First-principles data

Within HISS, a (001) film of RhSb (about 10 Å thick) is found to have a calculated bandgap of 0.00 eV.

Within r2SCAN, a neutral chlorine vacancy defect in cubic TcRb2Cl6 [Fm-3m] (supercell size: 36 atoms, reference: pure elements) is found to have an energy of formation of 2.04 eV.

Within HSE06, the (100) surface plane of tetragonal SnHgNa2Se4 [I-4] (thickness t = 13.5 Å) is found to have a γ_surf of 0.20 J/m2.

A freestanding sheet of monoclinic GeAsSe [C2/m] (2L) was studied in LDA, where its VBM depth below vacuum equals 4.62 eV.